Simulation summary

Ru2Si [Pnma], free-standing 0.87 nm diameter [100] nanowire, 24 atoms per repeat, as Ru16Si8
functional: r²SCAN
remark: partly reconstructed from the ideal cut
DOS at EF: 0.472 states/(eV atom)

La on Si's site near the interface of SiO2 on the polar faces of 4H-SiC, 0.9 Å into the 4H-SiC from interface 2, the C face, (000-1), of 4H-SiC against SiO2, at a site bonded to 4 C
functional: HSE
remark: one site in one model; shallow levels aren't counted; includes a wider rearrangement of the stack; its depth differs with its charge
lowest-formation-energy charge state with the Fermi level at the valence band edge of 4H-SiC: 1 e
equilibrium defect charge with EF aligned to the bottom of the conduction band of 4H-SiC: -3 e

Si-Si scission by HF2⁻(aq) (Si model cluster: Si(SiH3)F2-SiH3), etchant at 1 mol/L, no additional explicit waters, associative path
functional: ωB97M-V/SMD//B3LYP-D4
remark: this method missed its lab check; no saddle was found, so a constrained structure stands in for it; in ωB97M-V/SMD it lies below a neighboring minimum, so is no barrier from that side; with so few waters the separated reactants lie too high, so the etchant seems too reactive
Gibbs energy of activation Δ‡G for TS1 measured from the isolated reactants (formation of the Si-F bond, 25 °C): 18.5 kJ mol⁻¹

GaAlSb2 [P-4m2], Pd on Ga's site, an ordered alloy
functional: HSE
remark: a charge may not be stable; a further charge may be stable
lowest charge state that is stable: -2 e

bixbyite indium oxide [#206], nitrogen-gallium pair (NO–GaIn), minimum-energy configuration at every charge state
functional: HSE
remark: its two charges lie on unlike sites or axes; not checked against measurements
ε(0/−) − Ev: 2.05 eV
d(ET − EV)/dp, 0/-1 level: 6 meV/GPa
pressure coefficient of EC − ε(0/-1): 31 meV/GPa

ZnF2(101), top Zn atom (originally bonded to 5 F) carrying 1 acac (the surface has 1 F fewer), 1.32 nm² cell
functional: r2SCAN+rVV10
Zn Bader charge: 1.50 e
total Bader charge of the ligands: -0.62 e
outward atomic displacement of Zn: 0.20 Å
smallest bond length linking the zinc atom to the surface: 2.01 Å
CN of Zn to the surface (remaining bonds, excluding ligands): 4

Ir(CH2CHCHCH2) adsorbed on the Ir(100) surface
functional: r2SCAN+rVV10//rev-vdW-DF2
remark: the same calculation in rev-vdW-DF2 missed its lab check
formation energy (reference species: Ir(s), CH4(g), H2(g)): 2.79 eV

gallium nitride (GaN), magnesium-lithium pair (MgGa–LiGa), charge -1, spin 1, about Cs symmetry, nucleus: Ga with 4 N at 1.90 to 1.96 Å, 3.93 Å from the atom with the most spin, mean of 2 alike
functional: r2SCAN on HSE06 geometries
remark: the isotropic part lacks core polarization; in a test radical the isotropic part was over 25% off the all-electron value
⁶⁹Ga isotropic hyperfine coupling: -48.5 MHz
⁶⁹Ga anisotropic hyperfine parameter b (A∥ = a + 2b): 0.98 MHz

low-cristobalite SiO2(101) carrying 4.9 single (Q³) SiOH groups per 100 Å², reaction O-Ga(NMe2)2* + H2O → O-Ga(NMe2)(OH)* + HNMe2 (co-reactant's ligand exchange; following O-H* + Ga(NMe2)3 → O-Ga(NMe2)2* + HNMe2; the grafted Ga is bonded to one O and one OH of the surface), simulation box cross-sectional area: 1.63 nm2
functional: r2SCAN+rVV10
lower bound on the imaginary barrier frequency ω‡: 433 cm⁻¹

4H-silicon carbide, fluorine-sulfur pair (F_i–S_C), 4H polytype, charge -1, on the C site with 4 Si at 1.88 to 1.90 Å, atom: Si with 3 C at 1.85 to 1.86 Å, 1 S at 2.30 Å and 3 Si at 2.53 to 2.55 Å, 2.3 Å from the defect
functional: PBEsol ΔSCF on r2SCAN geometries
remark: such values missed their lab check; the frozen core may make Si's shifts 10 to 20% too large
Si 2p XPS chemical shift vs. the equivalent site in the defect-free crystal: -1.04 eV
Si 2p core-level shift with respect to the site-averaged pristine bulk value: -1.06 eV

amorphous indium-gallium oxide (2:1 In:Ga), O atom (bonded to 4 In; 2.41 Å from the defect) at interstitial H (charge +1; as a hydroxyl; nearest metals Ga at 2.2 Å, Ga at 2.5 Å, In at 2.7 Å, In at 2.8 Å and Ga at 2.8 Å)
functional: LAK on r2SCAN geometries
remark: such values missed their lab check; a learned potential made the glass
¹⁷O quadrupolar coupling constant C_Q: 2.45 MHz

fluorinated anatase TiO2 (001) surface (4.7 terminal F/nm²) with 6.2 HF/nm² adsorbed, periodic surface cell, 1.28 nm² in area
functional: r2SCAN+rVV10
remark: a rebuilt layer, which a real surface needn't reach
valence band edge of the top half of the slab, referenced to the vacuum level: -8.16 eV
conduction band minimum of the slab's upper half relative to vacuum: -5.59 eV

a-Ta2O5 functionalized with OH at 4.7 groups/nm², C atom (bonded to 3 H and C) of intact adsorbed acetic acid, 0.79 nm⁻² coverage
functional: HSE06 ΔSCF on r2SCAN+rVV10 geometries
remark: not checked against measurements; one small patch, and a learned potential made the glass; the surface is metastable, as it has a lower form; at best metastable, as a reacted form is lower
C 1s core-electron binding energy shift (ΔCEBE) relative to C bound to 3 H and C in an isolated AcOH molecule: -1.04 eV

otherwise clean InAs(110) surface, reaction CH3* + H* → CH4(g) (recombinative desorption) at two top atoms that face each other across a trough (In-CH3 and As-H), slab model with a 1.57 nm² lateral cell
functional: r2SCAN+rVV10
ΔZPE‡: -0.05 eV
ZPE(separated products) − ZPE(initial state): 0.06 eV

the reaction Si3H8* → SiH3SiH2SiH2* + H* on Si-terminated tetragonal WSi2(112) precovered with 6.4 Br per nm², 1.24 nm² cell
functional: RPBE//rev-vdW-DF2
remark: the surface itself rearranges; the layer has a lower arrangement that the search missed; the layer rearranges into a higher form than its reference, and a lower one may exist; the saddle is mainly another motion than the bond's breaking; the reactant is unbound in this method, so this means little
activation energy from the adsorbed reactant: 2.00 eV

gas-phase oxidative addition MoHCp(CO)2 + H2O → MoH2Cp(OH)(CO)2
functional: transition-state theory with Eckart tunneling on PBE0-D3(BJ)//ωB97X-D3(BJ)
remark: the same calculation in ωB97M-V missed its lab check on rates; may be far slower at low pressure
log10 of the high-pressure-limit rate constant (cm³ molecule⁻¹ s⁻¹) at 100 °C: -17.7
log10 of the high-pressure-limit rate constant (cm³ molecule⁻¹ s⁻¹) at 200 °C: -16.9
log10 of the high-pressure-limit rate constant (cm³ molecule⁻¹ s⁻¹) at 300 °C: -16.3
log10 of the high-pressure-limit rate constant (cm³ molecule⁻¹ s⁻¹) at 400 °C: -15.8

reaction Ni(iPr-dad)2* → Ni(iPr-dad)* + iPr-dad* on Al/Ni-terminated NiAl(110) precovered with 1.8 CH3CH(CH2)CH3 per nm², 1.64 nm² cell, iPr-dad: 1,4-diisopropyl-1,4-diazabutadiene
functional: harmonic transition-state theory on optB88-vdW//rev-vdW-DF2
remark: the same calculation in rev-vdW-DF2 missed its lab check on clean surfaces' barriers; any barrier to entering the layer is left out; DFT didn't follow the whole path; may be too fast, as any rise to the separated fragments isn't counted
log10(sr) at 300 °C, with sr the reactive sticking coefficient without blocking by the layer: -2.5

amorphous indium gallium zinc oxide with an atomic ratio of In:Ga:Zn = 3:2:1, O atom (bonded to 4 In; 3.00 Å from the defect) at an O vacancy (charge +2; the missing O was bonded to 3 In and 1 Ga; nearest metals In at 2.3 Å, In at 2.4 Å, Ga at 2.4 Å, In at 2.5 Å and Ga at 3.7 Å)
functional: HSE06 on r2SCAN geometries
remark: such values missed their lab check; a learned potential made the glass
¹⁷O quadrupolar coupling constant C_Q: -2.58 MHz

Cu(111) (clean surface), C atom (in C8H24N4Ta; bonded to 3 H and N; one of 8 alike) of the adsorbed product of the step Ta(NMe2)5 → Ta(NMe2)4* + NMe2*, 1.14 nm⁻² coverage
functional: PBEsol ΔSCF on r2SCAN+rVV10 geometries
remark: its lab check passed, but had no case like this; the product may have lower forms; the hole is probably overscreened in this small cell
C 1s BE (vs. EF, one-point calibration to experiment): 286.12 eV

amorphous indium-gallium oxide (1:2 In:Ga), O atom (bonded to 4 In at 2.13 to 2.34 Å), no defects, quench #6
functional: r²SCAN
remark: such values missed their lab check; a learned potential made the glass
¹⁷O quadrupolar coupling constant C_Q: -3.05 MHz
EFG asymmetry parameter η: 0.82

carbon (C) [#227], C-site O impurity at the Frank partial bounding an extrinsic stacking fault, Burgers vector 1/3⟨111⟩, line along ⟨110⟩, fault plane (111), core structure: 5/7 ring, with every atom fourfold, one defect per 10.1 Å of line
functional: HSE06 on r2SCAN geometries
remark: the same calculation in r2SCAN missed its lab check in Si
dislocation binding energy for a Fermi level 0.15 eV above the valence band maximum, positive if attractive: 4.00 eV
dislocation binding energy for a Fermi level 4.24 eV above the valence band maximum, positive if attractive: 5.59 eV

hydrogenated amorphous silicon carbide (SiC:H) with 42% H (modelled as Si40C44H60), reaction Si-C + HBr → Si-Br + H-C of one molecule with one Si-C bond, at one 1.88 Å bond picked for a low transition state, with the attacked Si bonded to 3 C and 1 Si, and the leaving C to 2 H and 2 Si at angles of 111°, 111° and 112° to the bond, before the molecule comes
functional: r2SCAN+rVV10
remark: the glass is a bond-switching model
QTAIM charge of the attacked Si center: 2.12 e
leaving C Bader charge: -1.38 e

formation of [La(C5H7O2)(OH)(H2O)4]⁺(aq) from [La(C5H7O2)(H2O)7]²⁺(aq) with release of H⁺ and 2 H2O into solution, ligand, in any protonation state: acetylacetonate
functional: ωB97M-V/C-PCM//B3LYP-D4 with no outer waters and a literature proton hydration energy
remark: the same calculation in ωB97M-V/SMD missed its lab check
ionisation constant pKa at 25 °C: 11.7

(111) facet of Y2O3 in the bixbyite structure, hydroxylated to 3.1 bridging OH per nm², surface Y atom (bonded to 6 O, and to S of the adsorbate; 1.5 Å below the adsorbate-free surface's top heavy atom) beside reacted EtSH (split into C2H5S (on Y) and H (on O)), 0.52 nm⁻² coverage
functional: PBEsol ΔSCF on r2SCAN+rVV10 geometries
remark: its lab check passed, but had no case like this; other products may be lower; less sure for a transition metal in a compound
Y 3d5/2 CLS relative to the substrate component: 0.56 eV